Calculated properties

| compound | space group | case | theory | remark | calculated band gap [eV] | expt. |
|---|---|---|---|---|---|---|
| ZnIr2Mg3Si2 | Cm, no. 8 | - | vdW-DF2 | - | 0.00 | - |
| Al3AsSb2 (10-10) surface | P6_3mc, no. 186 | t_film = 11.0 Å | HSEsol | - | 1.30 | - |
| ScIn3AlN5 | Imm2 | - | HSE | - | 1.52 | - |
| GaAu2Y3 (110) surface | P4/mmm, no. 123 | t_film = 7.5 Å | HSE | - | 0.00 | - |
| Cu2Pd3W | P4/mmm, no. 123 | - | PBEsol+DMFT | - | 0.00 | - |
| Ta2BaSe5S | Cm, no. 8 | - | optB88-vdW | - | 0.88 | - |
| SrGa5 | P6/mmm | (10-10) surface, 11.8 Å film | HSE | - | 0.00 | - |
| Cs3H2F (100) surface | I4/mmm, no. 139 | t_film = 8.7 Å | HSEsol | - | 2.76 | - |
| Sc3Pd2Zn3 | P-62m | (10-10) surface, 6.0 Å film | HISS+SOC | - | 0.00 | - |
| Ba3WO6 (tribarium tungstate) | R-3, no. 148 | - | DD-RSH-CAM | - | 5.66 | - |
| VTaRu2O8 | Imm2, no. 44 | - | HSE | doubtful | 0.32 | - |
| ordered ZrS1.75Se0.25 | Cm, no. 8 | free-standing 2D crystal, 2 monolayers | GW (G0W0 from PBEsol) | - | 1.96 | - |
| GaZn2SrGe | Fmm2, no. 42 | - | r²SCAN | - | 0.00 | - |
| CaTaNO2 | Pmc21 | - | TASK | - | 2.39 | CaTaNO2 (perovskite, Pnma): optical gap 2.4 eV (powder, from absorption onset wavelength, diffuse reflectance) |
| CuLaS2 (11-20) surface | P3m1, no. 156 | t_film = 6.1 Å | TASK | - | 2.01 | - |
| Al4Cr (110) surface | I4/m, no. 87 | t_film = 9.1 Å | HSE | - | 0.00 | - |
| Na2RbAsCl6 | R-3, no. 148 | - | LAK | - | 4.11 | - |
| Co2IrHf2 | P4/mbm, no. 127 | - | r²SCAN | - | 0.00 | - |
| VInCGe | R3m, no. 160 | free-standing 2D crystal, 4 monolayers | DFT-LDA | - | 0.00 | - |
| PdTeI2 | P2_1/m, no. 11 | free-standing 2D crystal, number of layers: 1 | HSE06+D3(BJ) | - | 0.77 | - |
| NiCs2H4 (100) surface | I4/mmm, no. 139 | t_film = 15.2 Å | HSEsol | - | 2.56 | - |
| Y4N3 (100) surface | I4/mmm, no. 139 | t_film = 4.9 Å | HSEsol | - | 0.00 | - |
| Ca2Nb2O7 (calcium pyroniobate) | C2/m, no. 12 | - | sX-LDA | - | 5.61 | Ca2Nb2O7 (phase not stated): band gap 4.3 eV (powder) |
| Mn3Sb | - | (111) film, about 9 Å thick, with Ni for the outermost Mn | HSE | - | 0.00 | - |